Relaxed structures from a DFT study of interstitial Mn in MgZnSe2 (P-4m2)

They can include metastable forms and reference structures, such as a clean host or a free molecule. Learned potentials proposed many of the starting structures, and made any amorphous part.

A periodic cell (Mg12MnSe24Zn12, atomic moments summing to 3 μB), relaxed in r2SCAN+rVV10 with forces of up to 0.13 eV/Å left:
49
Lattice="-4.0806 -8.1612 -5.8158 4.0806 -8.1612 5.8158 -8.1612 4.0806 5.8158" pbc="T T T"
Zn -2.063 -6.192 -2.931
Zn -6.041 -6.056 -2.927
Se -6.16 -8.145 -1.586
Se -2.037 -4.135 -1.59
Se -2.022 -12.293 -1.532
Se -2.073 -8.212 -1.529
Se -6.152 -4.065 -1.525
Mg -4.081 -4.225 -0.094
Mg -8.153 -8.194 0.048
Mg -4.119 -8.235 -0.019
Mg -0.039 -8.22 0.002
Mg -8.201 -4.164 -0.018
Mg -0.022 -0.05 -0.017
Mg -0.103 -4.103 0.05
Se -3.746 -2.16 1.305
Se 0.012 -14.314 1.479
Se -4.101 -10.277 1.492
Se -0.013 -10.254 1.522
Se -4.075 -6.189 1.502
Se 0.016 -6.165 1.507
Se -8.242 -2.128 1.478
Se 0.083 -2.058 1.543
Se -8.099 -6.158 1.55
Zn -6.11 -10.207 2.913
Zn -2.061 -10.219 2.867
Zn -10.135 -6.172 2.907
Zn -6.083 -6.191 2.927
Zn -2.027 -6.16 2.867
Zn -6.251 -2.228 2.874
Zn -1.914 -2.115 2.935
Mn -4.557 -0.559 2.881
Se -2.057 -8.19 4.24
Se -6.143 -12.22 4.277
Se -6.067 -8.203 4.302
Se 2.039 -8.179 4.252
Se -6.162 -4.195 4.314
Se -2.009 -4.152 4.293
Se -6.178 0.24 4.464
Mg -0.025 -8.208 5.742
Mg -8.126 -8.191 5.783
Mg 0.026 -4.184 5.818
Mg -4.09 -4.072 5.764
Mg -4.028 -8.207 5.852
Se -4.098 -6.117 7.299
Se -4.057 -2.076 7.338
Se 0.028 -6.22 7.391
Zn -6.123 -6.139 8.7
Zn -2.101 -6.05 8.698
Zn -6.094 -2.07 8.7

A periodic cell (Mg12MnSe24Zn12, charge +2, atomic moments summing to 4.5 μB), relaxed in r2SCAN+rVV10 with forces of up to 0.13 eV/Å left:
49
Lattice="-4.0806 -8.1612 -5.8158 4.0806 -8.1612 5.8158 -8.1612 4.0806 5.8158" pbc="T T T"
Zn -6.137 -6.006 -2.966
Zn -2.081 -10.195 -2.885
Zn -2.062 -6.123 -2.883
Se -2.01 -12.262 -1.543
Se -6.149 -8.184 -1.455
Se -2.056 -8.166 -1.522
Se -6.182 -4.091 -1.48
Se -2.112 -4.094 -1.516
Mg -0.006 -12.288 0.032
Mg -0.036 -8.173 0.008
Mg -3.991 -8.041 0.045
Mg -8.235 -4.075 0.035
Mg -4.116 -4.07 0.024
Mg -0.08 -4.07 -0.009
Mg -0.052 -0.02 0.016
Se -4.103 -10.218 1.523
Se -0.035 -10.221 1.514
Se -0.037 -6.115 1.519
Se -8.209 -2.055 1.547
Se -0.023 -2.055 1.545
Se -0.027 -14.322 1.558
Se -8.214 -6.107 1.556
Se -4.125 -6.075 1.596
Se -4.13 -2.048 1.561
Zn -2.058 -6.271 2.839
Zn -2.068 -2.057 2.817
Zn 1.985 -10.241 2.915
Zn -6.194 -6.141 2.931
Zn -6.181 -2.048 2.915
Zn -6.167 -10.227 3.039
Zn -1.919 -10.222 3.018
Zn 1.889 -6.155 2.999
Se -6.175 -12.276 4.303
Se -6.151 -8.174 4.299
Se -2.076 -8.182 4.328
Se 2.01 -8.195 4.285
Se -6.194 -4.093 4.273
Se -6.214 -0.014 4.281
Se -2.045 -4.096 4.351
Mg -4.129 -8.202 5.845
Mg -0.009 -8.195 5.83
Mg -4.231 -4.229 5.806
Mg 0.12 -4.221 5.845
Mg -4.252 0.104 5.817
Mn -2.064 -2.06 5.854
Se -4.122 -2.065 7.311
Se -4.135 -6.172 7.365
Se -0.038 -6.187 7.399
Zn -2.112 -6.139 8.737

A periodic cell (Mg12MnSe24Zn12, atomic moments summing to 3 μB), relaxed in r2SCAN+rVV10 with forces of up to 0.13 eV/Å left:
49
Lattice="-4.0806 -8.1612 -5.8158 4.0806 -8.1612 5.8158 -8.1612 4.0806 5.8158" pbc="T T T"
Zn -6.017 -6.214 -2.929
Se -2.084 -12.259 -1.563
Se -2.023 -8.153 -1.586
Se -6.152 -4.116 -1.601
Se -6.139 -8.219 -1.537
Se -2.054 -4.085 -1.549
Mg -4.073 -8.058 -0.095
Mg -0.061 -12.21 -0.017
Mg -8.154 -4.093 0.033
Mg -4.104 -4.052 -0.038
Mg -0.09 -0.004 0.026
Se -3.743 -10.121 1.303
Se 0.059 -14.268 1.486
Se 0.09 -10.192 1.518
Se -8.159 -6.135 1.531
Se -4.135 -6.088 1.49
Se -0.063 -6.133 1.483
Se -0.024 -2.06 1.512
Se -8.126 -2.038 1.499
Se -4.095 -2.011 1.476
Mn -4.585 -11.741 2.838
Zn -6.293 -10.078 2.841
Zn -2.091 -6.133 2.848
Zn -1.902 -10.144 2.916
Zn -10.216 -6.136 2.881
Zn -6.145 -6.094 2.914
Zn 1.957 -6.112 2.869
Zn -6.103 -2.089 2.896
Zn -2.064 -2.075 2.86
Zn -10.144 -2.035 2.876
Se -2.091 -4.102 4.224
Se 2.02 -8.152 4.256
Se -6.188 -8.105 4.283
Se -2.042 -8.125 4.29
Se -6.106 -4.084 4.294
Se -6.141 -0.074 4.257
Se -6.175 -12.548 4.445
Mg -4.126 -8.2 5.749
Mg -0.07 -4.066 5.739
Mg -0.002 -8.106 5.801
Mg -8.166 -4.094 5.787
Mg -4.059 -4.077 5.83
Mg -8.174 -0.009 5.787
Mg -4.12 0.031 5.779
Se -4.067 -6.162 7.287
Se -4.217 -2.005 7.276
Se 0.061 -6.07 7.374
Zn -2.068 -6.248 8.665
Zn -6.057 -6.13 8.708

A periodic cell (Mg12MnSe24Zn12, atomic moments summing to 3 μB), relaxed in r2SCAN+rVV10 with forces of up to 0.17 eV/Å left:
49
Lattice="-4.0806 -8.1612 -5.8158 4.0806 -8.1612 5.8158 -8.1612 4.0806 5.8158" pbc="T T T"
Zn -6.177 -6.1 -2.871
Zn -2.101 -6.105 -2.923
Se -2.102 -12.28 -1.579
Se -6.205 -8.118 -1.521
Se -2.043 -8.104 -1.496
Se -6.135 -4.09 -1.494
Se -2.087 -4.087 -1.526
Mg -4.14 -8.229 -0.061
Mg -0.06 -12.202 0.002
Mg -0.001 -8.119 0.01
Mg -8.187 -4.088 0.007
Mg -4.093 -4.096 0.031
Mg -4.097 -12.201 0.077
Se 0.329 -1.959 1.304
Se -0.069 -14.236 1.535
Se -0.031 -10.168 1.523
Se -4.072 -6.176 1.487
Se -8.244 -2.04 1.513
Se -4.244 -2.01 1.463
Se -4.066 -10.175 1.569
Se -8.094 -6.107 1.554
Se 0.043 -6.082 1.566
Zn -2.259 -1.94 2.836
Zn -6.097 -10.176 2.922
Zn -2.036 -10.24 2.947
Zn 2.01 -10.235 2.902
Zn -2.069 -6.246 2.87
Zn -6.063 -6.134 2.91
Zn -6.219 -2.036 2.893
Zn -10.094 -6.042 2.951
Mn -0.432 -3.465 2.982
Se -6.123 -12.221 4.263
Se -2.076 -8.22 4.297
Se 2.005 -8.206 4.302
Se -6.166 -8.148 4.312
Se -6.143 -4.074 4.274
Se -6.15 -0.012 4.257
Se -2.099 -4.37 4.46
Mg -8.172 -12.114 5.752
Mg -4.115 -8.156 5.818
Mg -0.05 -8.11 5.808
Mg -8.189 0 5.76
Mg -4.143 0.044 5.823
Mg -4.172 -4.07 5.862
Se -4.039 -2.016 7.325
Se -4.121 -6.125 7.355
Se -0.017 -6.108 7.365
Zn -2.07 -6.117 8.717
Zn -6.032 -2.119 8.73

A periodic cell (Mg12MnSe24Zn12, charge -1, atomic moments summing to 3.7 μB), relaxed in r2SCAN+rVV10:
49
Lattice="-4.0806 -8.1612 -5.8158 4.0806 -8.1612 5.8158 -8.1612 4.0806 5.8158" pbc="T T T"
Zn -6.069 -6.095 -3.011
Zn -2.099 -6.03 -2.965
Se -6.108 -8.154 -1.654
Se -2.123 -12.384 -1.568
Se -2.153 -8.016 -1.563
Se -6.08 -4.093 -1.564
Se -1.979 -4.054 -1.512
Mg -8.141 -4.056 -0.105
Mg -0.096 -8.153 -0.006
Mg -4.158 -8.133 -0.005
Mg -4.046 -4.09 -0.038
Mg -12.171 -4.034 0.046
Se -8.279 -6.19 1.214
Se 0.01 -14.111 1.396
Se -3.983 -10.236 1.457
Se -3.966 -6.09 1.493
Se 0.009 -6.109 1.514
Se -8.175 -2.078 1.492
Se -4.06 -2.036 1.46
Se 0.05 -10.136 1.633
Se 0.129 -2.007 1.562
Mn -6.153 -7.034 2.219
Zn -6.03 -10.328 2.81
Zn -6.118 -1.996 2.828
Zn -1.977 -2.039 2.797
Zn -1.993 -10.19 2.926
Zn -1.981 -6.09 2.925
Zn -9.985 -6.135 3.112
Zn -7.521 -5.868 3.942
Se -6.118 -12.292 4.236
Se -6.162 0.013 4.201
Se -6.009 -8.417 4.295
Se 2.128 -8.159 4.308
Se -1.999 -8.139 4.291
Se -2.064 -4.033 4.264
Se -6.122 -3.823 4.376
Mg -8.181 -7.893 5.634
Mg -4.086 -0.123 5.626
Mg -4.02 -8.191 5.816
Mg 0.058 -8.154 5.774
Mg -4.093 -4.074 5.794
Mg -0.026 -4.117 5.766
Mg -8.107 0.042 5.847
Se -4.08 -6.126 7.297
Se 0.004 -6.128 7.307
Se -4.03 -2.039 7.311
Zn -2.035 -6.133 8.678
Zn -6.099 -2.118 8.656
Zn -6.066 -6.107 8.767

A periodic cell (Mg12MnSe24Zn12, charge +2, atomic moments summing to 4.5 μB), relaxed in r2SCAN+rVV10:
49
Lattice="-4.0806 -8.1612 -5.8158 4.0806 -8.1612 5.8158 -8.1612 4.0806 5.8158" pbc="T T T"
Zn -2.058 -10.205 -2.903
Zn -6.247 -6.142 -2.835
Zn -2.033 -6.128 -2.8
Se -6.111 -8.18 -1.551
Se -6.059 -4.087 -1.566
Se -2.09 -12.24 -1.544
Se -2.048 -8.178 -1.527
Se -2.023 -4.077 -1.528
Mg -0.134 -12.124 0.003
Mg -8.13 -8.182 -0.007
Mg -4.09 -8.16 -0.006
Mg -0.031 -8.138 0.023
Mg -8.012 -4.206 0.006
Mg -4.05 -4.111 0.005
Mg -0.001 -4.104 0.014
Mg -0.113 -0.134 -0.008
Se 0.011 -14.293 1.484
Se -4.072 -10.196 1.525
Se -0.008 -10.167 1.548
Se -4.066 -6.141 1.537
Se 0.002 -6.117 1.535
Se -0.006 -2.082 1.545
Se -8.147 -2.041 1.497
Se -4.076 -2.047 1.492
Se -8.159 -6.174 1.559
Zn -6.117 -10.197 2.801
Zn -6.098 -5.979 2.82
Zn -2.049 -10.181 2.905
Zn 2.012 -10.204 2.928
Zn -2.019 -6.104 2.911
Zn 2.029 -6.114 2.906
Zn -2.057 -2.065 2.894
Zn -5.957 -2.041 2.999
Se -6.096 -12.243 4.33
Se -6.12 -8.161 4.339
Se -2.023 -8.15 4.271
Se 2.011 -8.155 4.267
Se -6.145 -4.072 4.314
Se -2.077 -4.078 4.282
Se -6.115 -0.002 4.306
Mn -6.109 -10.203 5.818
Mg -0.003 -8.159 5.802
Mg -3.961 -8.023 5.833
Mg -4.081 -4.054 5.82
Mg -0.045 -4.05 5.789
Se -0.003 -6.099 7.313
Se -4.091 -6.06 7.39
Se -4.092 -2.032 7.354
Zn -2.024 -6.253 8.633

A periodic cell (Mg24MnSe48Zn24, charge +1, atomic moments summing to 3.8 μB), relaxed in r2SCAN+rVV10:
97
Lattice="0 8.1612 11.6317 8.1612 -12.2419 0 8.1612 12.2419 0" pbc="T T T"
Mg 8.174 -8.148 0.001
Mg 8.149 -4.08 0.014
Mg 8.18 0.005 0.017
Mg 4.097 4.068 0.007
Mg 8.172 4.101 0
Se 12.553 -2.058 1.273
Se 8.163 -10.199 1.523
Se 8.164 -6.121 1.532
Se 4.119 -2.052 1.515
Se 8.146 -2.039 1.534
Se 12.2 1.941 1.541
Se 4.081 2.029 1.524
Se 8.148 2.057 1.533
Se 4.087 6.106 1.536
Se 8.177 6.141 1.523
Se 12.254 6.09 1.512
Se 8.306 10.217 1.496
Zn 6.316 10.096 2.841
Zn 6.124 -6.122 2.902
Zn 10.199 -6.15 2.905
Zn 6.115 -2.056 2.924
Zn 10.131 -2.128 2.929
Mn 11.871 -0.392 2.897
Zn 2.049 2.046 2.905
Zn 6.103 2.048 2.921
Zn 14.311 2.076 2.891
Zn 6.139 6.108 2.897
Zn 10.217 6.209 2.886
Zn 10.293 10.226 2.929
Zn 10.1 2.236 2.958
Se 6.126 -4.095 4.294
Se 10.206 -4.128 4.3
Se 2.015 0.019 4.294
Se 6.098 -0.004 4.283
Se 14.187 -0.039 4.254
Se 2.059 4.068 4.289
Se 6.131 4.084 4.29
Se 14.285 4.07 4.287
Se 10.214 4.216 4.319
Se 6.137 8.154 4.28
Se 10.224 8.204 4.301
Se 10.189 0.306 4.514
Mg 8.159 -4.098 5.818
Mg 4.056 0.022 5.819
Mg 0.019 4.068 5.804
Mg 4.095 4.087 5.823
Mg 8.157 4.092 5.828
Mg 12.259 4.114 5.829
Mg 4.092 8.176 5.813
Mg 8.179 8.158 5.814
Mg 12.257 8.178 5.827
Mg 8.145 12.226 5.812
Mg 8.05 0.013 5.886
Mg 12.256 0.084 6.028
Se 8.184 -6.14 7.325
Se 8.201 -2.046 7.326
Se 4.11 2.047 7.349
Se 4.1 6.136 7.334
Se 8.158 6.13 7.342
Se 8.153 10.201 7.331
Se 12.25 10.226 7.336
Se 8.186 14.264 7.319
Se 8.161 2.062 7.367
Se 12.287 2.144 7.432
Se 12.255 6.142 7.353
Se 4.095 10.196 7.364
Zn 6.15 -1.994 8.678
Zn 10.216 -2.04 8.746
Zn 10.2 2.048 8.748
Zn 6.134 2.054 8.748
Zn 2.059 6.113 8.71
Zn 6.125 6.126 8.731
Zn 10.199 6.126 8.701
Zn 14.313 6.113 8.694
Zn 6.139 10.2 8.747
Zn 10.2 10.222 8.698
Zn 10.233 14.274 8.711
Zn 6.201 14.292 8.754
Se 14.391 8.198 10.011
Se 6.129 -0.001 10.118
Se 10.216 0.004 10.115
Se 2.066 4.07 10.085
Se 6.126 4.091 10.112
Se 10.18 4.102 10.108
Se 2.07 8.154 10.096
Se 6.149 8.165 10.116
Se 10.183 8.173 10.076
Se 6.138 12.247 10.114
Se 10.21 12.238 10.105
Se 6.17 16.336 10.104
Mg 12.32 8.172 11.398
Mg 12.248 3.961 11.541
Mg 4.089 4.064 11.625
Mg 0.039 8.179 11.614
Mg 4.102 8.153 11.629
Mg 12.242 12.223 11.613
Mg 8.202 16.327 11.619

A periodic cell (Mg24MnSe48Zn24, charge -1, atomic moments summing to 3.8 μB), relaxed in r2SCAN+rVV10:
97
Lattice="0 8.1612 11.6317 8.1612 -12.2419 0 8.1612 12.2419 0" pbc="T T T"
Mg 8.167 -12.2 0.002
Mg 12.233 0.045 0.002
Mg 4.323 4.081 0.132
Mg 7.905 4.079 0.134
Se 3.824 1.9 1.431
Se 8.429 1.905 1.434
Se 8.116 -10.169 1.523
Se 8.138 -6.124 1.525
Se 4.07 -2.097 1.54
Se 8.192 -2.103 1.532
Se 12.247 -1.982 1.53
Se 12.293 2.073 1.528
Se 12.257 6.122 1.531
Se 4.013 6.246 1.544
Se 8.157 10.256 1.532
Se 8.215 6.237 1.558
Mn 6.129 1.279 2.196
Zn 6.111 3.764 2.183
Zn 6.116 -6.092 2.928
Zn 10.159 -6.077 2.909
Zn 6.136 -2.019 2.895
Zn 10.217 -2.05 2.916
Zn 1.943 1.991 2.944
Zn 14.287 2.105 2.927
Zn 10.232 6.165 2.925
Zn 6.107 6.338 2.897
Zn 10.196 10.199 2.91
Zn 6.121 10.326 2.91
Zn 10.307 1.995 2.955
Se 6.121 -4.06 4.304
Se 10.181 -4.065 4.324
Se 6.13 -0.045 4.337
Se 10.229 -0.028 4.329
Se 14.285 0.084 4.32
Se 2.043 4.085 4.254
Se 10.199 4.086 4.27
Se 14.28 4.123 4.314
Se 10.217 8.185 4.329
Se 6.111 8.337 4.317
Se 10.186 12.218 4.327
Se 6.119 4.459 4.552
Mg 8.182 -8.121 5.795
Mg 8.145 -4.028 5.846
Mg 4.086 0.012 5.821
Mg 8.171 0.01 5.825
Mg 12.256 0.013 5.85
Mg 12.222 4.118 5.806
Mg 4.067 8.165 5.817
Mg 8.159 8.169 5.819
Mg 12.256 8.219 5.849
Mg 8.155 12.26 5.85
Mg 4.019 4.108 5.859
Mg 8.215 4.103 5.865
Se 8.141 -6.095 7.332
Se 12.227 2.081 7.321
Se 12.26 6.151 7.334
Se 4.049 10.202 7.333
Se 8.185 10.208 7.337
Se 8.189 14.332 7.317
Se 8.174 -2.002 7.387
Se 4.071 2.045 7.356
Se 8.183 2.042 7.362
Se 4.051 6.15 7.364
Se 8.196 6.149 7.366
Se 12.221 10.245 7.392
Zn 6.116 -2.002 8.742
Zn 6.126 2.052 8.718
Zn 6.122 6.127 8.692
Zn 14.285 6.143 8.738
Zn 2.013 6.155 8.712
Zn 10.233 6.16 8.717
Zn 6.116 10.193 8.65
Zn 6.128 14.327 8.658
Zn 10.219 -1.973 8.782
Zn 10.227 2.018 8.759
Zn 10.175 10.267 8.789
Zn 10.192 14.26 8.755
Se 6.115 12.26 9.943
Se 6.117 0.031 10.13
Se 2.047 4.102 10.083
Se 6.129 4.094 10.098
Se 10.207 4.104 10.085
Se 14.287 4.098 10.104
Se 2.02 8.175 10.092
Se 6.117 8.167 10.057
Se 10.213 8.172 10.1
Se 14.282 8.187 10.113
Se 10.319 0.034 10.195
Se 10.075 12.278 10.195
Mg 8.202 0.016 11.613
Mg 4.08 4.062 11.621
Mg 8.18 4.057 11.617
Mg 12.23 4.154 11.614
Mg 4.082 8.051 11.583
Mg 8.147 8.053 11.591
Mg 12.19 12.26 11.618
Mg 8.182 16.385 11.618

A periodic cell (Mg24MnSe48Zn24, atomic moments summing to 3.1 μB), relaxed in r2SCAN+rVV10:
97
Lattice="0 8.1612 11.6317 8.1612 -12.2419 0 8.1612 12.2419 0" pbc="T T T"
Mg 8.156 0.016 0.007
Mg 4.061 4.076 0.007
Mg 12.263 4.068 0.014
Mg 8.156 8.196 0.001
Mg 4.025 0.016 0.053
Mg 12.283 0.019 0.055
Se 8.124 -10.159 1.04
Se 8.157 -6.067 1.518
Se 4.064 -2.048 1.542
Se 8.159 -2.016 1.531
Se 12.248 -2.049 1.539
Se 8.161 2.053 1.522
Se 4.082 6.135 1.504
Se 8.157 6.137 1.495
Se 12.233 6.136 1.503
Se 8.156 10.276 1.538
Se 4.045 2.06 1.565
Se 12.286 2.057 1.577
Zn 6.099 -6.027 2.885
Zn 10.214 -6.023 2.887
Zn 6.118 -2.005 2.909
Zn 10.199 -2.008 2.913
Zn 6.115 2.046 2.892
Zn 10.208 2.041 2.89
Zn 1.969 2.23 2.912
Zn 14.371 2.221 2.934
Zn 6.119 6.082 2.88
Zn 10.195 6.081 2.879
Zn 6.092 10.087 2.94
Zn 10.217 10.082 2.944
Mn 8.187 12.949 2.997
Se 6.113 -4.023 4.298
Se 10.2 -4.024 4.304
Se 6.104 0.022 4.297
Se 10.213 0.017 4.298
Se 6.138 4.071 4.279
Se 10.177 4.068 4.276
Se 2.057 4.232 4.31
Se 14.256 4.232 4.316
Se 6.13 8.074 4.307
Se 10.183 8.071 4.31
Se 10.12 12.046 4.407
Se 6.189 12.063 4.387
Mg 8.155 -4.09 5.821
Mg 4.068 0.014 5.827
Mg 8.158 0.005 5.807
Mg 12.251 0.01 5.825
Mg 4.102 4.117 5.795
Mg 8.159 4.094 5.822
Mg 12.21 4.114 5.796
Mg 16.317 4.065 5.787
Mg 8.154 8.125 5.842
Mg 4.082 8.167 5.818
Mg 12.232 8.164 5.818
Mg 8.148 12.092 6.033
Se 8.156 -6.141 7.329
Se 8.158 -2.037 7.331
Se 8.16 2.049 7.325
Se 4.046 2.074 7.313
Se 12.271 2.07 7.311
Se 4.108 6.128 7.337
Se 12.201 6.126 7.337
Se 4.093 10.206 7.34
Se 12.223 10.207 7.337
Se 8.156 14.27 7.346
Se 8.153 6.107 7.381
Se 8.155 10.064 7.485
Zn 6.114 -2.03 8.695
Zn 10.201 -2.036 8.696
Zn 6.093 2.071 8.669
Zn 10.226 2.067 8.676
Zn 2.056 6.087 8.676
Zn 14.254 6.094 8.674
Zn 6.122 14.283 8.739
Zn 10.192 14.277 8.739
Zn 6.113 6.135 8.755
Zn 10.194 6.134 8.753
Zn 6.079 10.168 8.788
Zn 10.236 10.169 8.784
Se 6.078 0.036 10.036
Se 10.239 0.031 10.039
Se 2.094 8.131 10.027
Se 14.209 8.136 10.024
Se 2.031 4.083 10.104
Se 6.115 4.081 10.1
Se 10.199 4.08 10.099
Se 14.282 4.089 10.106
Se 6.107 12.243 10.117
Se 10.216 12.238 10.118
Se 6.082 8.143 10.174
Se 10.229 8.144 10.171
Mg 8.15 -4.156 11.395
Mg 8.158 0.192 11.469
Mg 4.074 4.093 11.617
Mg 8.157 4.123 11.622
Mg 12.236 4.093 11.617
Mg 8.16 12.247 11.619

A periodic cell (Mg24MnSe48Zn24, charge +2, atomic moments summing to 4.5 μB), relaxed in r2SCAN+rVV10:
97
Lattice="0 8.1612 11.6317 8.1612 -12.2419 0 8.1612 12.2419 0" pbc="T T T"
Mg 8.161 -4.087 0
Mg 8.16 -0.008 0.004
Mg 8.161 4.081 0.009
Se 8.16 -10.198 1.496
Se 8.162 -6.141 1.528
Se 4.117 -2.039 1.509
Se 8.163 -2.05 1.528
Se 12.209 -2.04 1.511
Se 4.118 2.04 1.501
Se 8.162 2.038 1.521
Se 12.21 2.039 1.506
Se 4.081 6.119 1.526
Se 8.162 6.134 1.53
Se 12.242 6.119 1.526
Se 8.162 10.208 1.501
Zn 6.116 -6.097 2.891
Zn 10.207 -6.097 2.891
Zn 6.15 -2.051 2.924
Zn 10.176 -2.051 2.925
Zn 6.149 2.049 2.917
Zn 10.175 2.048 2.917
Zn 2.173 2.18 2.894
Zn 14.151 2.178 2.907
Zn 6.115 6.091 2.892
Zn 10.208 6.092 2.892
Zn 5.991 10.064 2.908
Zn 10.336 10.066 2.906
Mn 8.165 12.247 2.906
Se 6.119 -4.085 4.29
Se 10.202 -4.085 4.29
Se 2.04 0.005 4.311
Se 6.112 0.001 4.279
Se 10.213 0.001 4.28
Se 14.287 0.002 4.313
Se 2.038 4.113 4.308
Se 6.122 4.078 4.287
Se 10.198 4.078 4.287
Se 14.283 4.115 4.311
Se 6.126 8.123 4.307
Se 10.195 8.125 4.305
Mg 8.161 -8.139 5.833
Mg 8.16 -4.075 5.812
Mg 8.161 0.001 5.805
Mg 4.101 4.086 5.822
Mg 8.16 4.067 5.82
Mg 12.217 4.086 5.824
Mg 4.064 8.149 5.822
Mg 8.161 8.133 5.839
Mg 12.255 8.149 5.821
Mg 4.172 0.007 5.89
Mg 12.152 0.006 5.89
Mg 8.163 12.252 6.033
Se 8.161 -6.108 7.344
Se 8.162 -2.036 7.331
Se 8.162 2.024 7.34
Se 4.072 2.053 7.347
Se 12.252 2.052 7.347
Se 4.091 6.118 7.338
Se 8.161 6.102 7.345
Se 12.23 6.119 7.338
Se 4.099 10.192 7.336
Se 12.223 10.192 7.335
Se 8.162 10.154 7.378
Se 8.162 14.344 7.394
Zn 6.117 -2.024 8.691
Zn 10.206 -2.024 8.691
Zn 6.127 2.044 8.718
Zn 10.197 2.045 8.717
Zn 2.051 6.113 8.692
Zn 6.126 6.108 8.725
Zn 10.196 6.108 8.727
Zn 14.269 6.112 8.692
Zn 6.112 10.195 8.752
Zn 10.211 10.195 8.753
Zn 6.104 14.292 8.755
Zn 10.221 14.292 8.756
Se 6.101 -0.008 10.094
Se 10.221 -0.007 10.093
Se 2.055 4.103 10.113
Se 6.128 4.07 10.105
Se 10.194 4.07 10.106
Se 14.268 4.103 10.113
Se 2.09 8.165 10.062
Se 6.128 8.15 10.104
Se 10.194 8.15 10.105
Se 14.228 8.165 10.061
Se 6.133 12.246 10.107
Se 10.191 12.246 10.108
Mg 8.158 -4.076 11.411
Mg 8.16 0.091 11.537
Mg 4.101 4.064 11.623
Mg 12.22 4.064 11.624
Mg 4.097 8.158 11.612
Mg 12.222 8.159 11.616
Mg 4.093 12.261 11.617
Mg 12.229 12.259 11.619
Mg 8.161 16.237 11.557

A periodic cell (Mg12MnSe24Zn12, charge +1, atomic moments summing to 3.8 μB), relaxed in r2SCAN+rVV10:
49
Lattice="-4.0806 -8.1612 -5.8158 4.0806 -8.1612 5.8158 -8.1612 4.0806 5.8158" pbc="T T T"
Zn -6.079 -6.214 -2.968
Zn -2.006 -10.416 -2.767
Zn -1.946 -5.725 -2.7
Se -5.966 -4.135 -1.652
Se -2.008 -12.401 -1.48
Se -6.114 -8.176 -1.516
Se -2.012 -8.34 -1.369
Se -1.973 -3.826 -1.375
Mg -7.985 -4.087 -0.189
Mg -8.162 -8.127 -0.001
Mg -4.077 -4.071 0.044
Mg -4.125 -8.203 0.051
Se -8.081 -2.095 1.442
Se 0.073 -14.375 1.474
Se -4.061 -10.251 1.534
Se 0.049 -10.259 1.487
Se -4.059 -6.131 1.514
Se 0.005 -6.113 1.49
Se -8.193 -6.032 1.523
Se -4.044 -2.023 1.529
Se 0.091 -1.946 1.569
Mn -10.109 -3.764 2.034
Zn -6.102 -10.216 2.892
Zn -1.991 -10.211 2.854
Zn -6.099 -6.106 2.884
Zn -2.016 -6.135 2.899
Zn -6.06 -2.063 2.909
Zn -2.013 -2.04 2.908
Se -6.099 -8.163 4.239
Se -2.021 -8.19 4.244
Se 1.987 -8.156 4.209
Se -6.084 -12.257 4.292
Se -6.073 -4.088 4.278
Se -1.991 -4.089 4.254
Se -6.101 -0.011 4.268
Mg -8.091 -8.218 5.794
Mg -4.059 -8.169 5.754
Mg -0.01 -8.174 5.789
Mg -8.058 -4.107 5.847
Mg -4.019 -4.081 5.788
Mg 0.006 -4.113 5.821
Mg -8.047 0.058 5.885
Se 0.03 -6.154 7.327
Se -4.026 -6.138 7.303
Se -4.046 -2.032 7.308
Zn -6.076 -6.059 8.629
Zn -6.1 -2.077 8.634
Zn -2 -6.14 8.705
Mg -4.152 -4.108 11.474

A periodic cell (Mg12MnSe24Zn12, charge -1, atomic moments summing to 3.7 μB), relaxed in r2SCAN+rVV10 with forces of up to 0.11 eV/Å left:
49
Lattice="-4.0806 -8.1612 -5.8158 4.0806 -8.1612 5.8158 -8.1612 4.0806 5.8158" pbc="T T T"
Zn -6.158 -6.185 -2.559
Se -2.016 -12.373 -1.472
Se -2.033 -8.213 -1.485
Se -2.052 -4.078 -1.47
Se -6.138 -4.052 -1.413
Se -6.122 -8.252 -1.314
Mg 0.009 -8.213 0.029
Mg -4.052 -8.234 0.073
Mg -8.209 -4.125 0.061
Mg -4.08 -4.102 0.089
Mg 0.003 -4.11 0.057
Mn -2.05 -14.644 0.88
Se 0.347 -14.288 1.337
Se -4.081 -10.335 1.495
Se -0.035 -10.273 1.518
Se -4.032 -6.179 1.53
Se -0.017 -6.181 1.527
Se -8.136 -6.171 1.569
Se -8.149 -2.08 1.569
Se -4.13 -2.1 1.584
Se 0.089 -2.147 1.607
Zn -2.03 -0.639 1.997
Zn -6.115 -10.289 2.872
Zn -2.084 -10.284 2.885
Zn 2.01 -10.261 2.869
Zn -10.156 -6.193 2.947
Zn -6.059 -6.144 2.879
Zn -6.116 -2.136 2.93
Zn -2.036 -6.104 3.007
Zn -10.107 -2.051 3.026
Se -2.122 -3.992 4.095
Se -6.042 -8.217 4.201
Se -2.061 -8.248 4.226
Se 2.036 -8.188 4.22
Se -6.115 -12.324 4.273
Se -6.126 -4.164 4.332
Se -6.141 -0.068 4.308
Mg -0.183 -4.072 5.61
Mg -8.041 -8.152 5.731
Mg -3.983 -4.167 5.736
Mg -0.05 -8.342 5.783
Mg -4.055 -8.245 5.803
Mg -8.14 3.898 5.841
Mg -4.123 -0.056 5.87
Se -0.363 -6.117 7.079
Se -4.138 -6.192 7.308
Se -4.071 -2.14 7.32
Zn -6.113 -2.101 8.644
Zn -2.156 -6.201 8.759
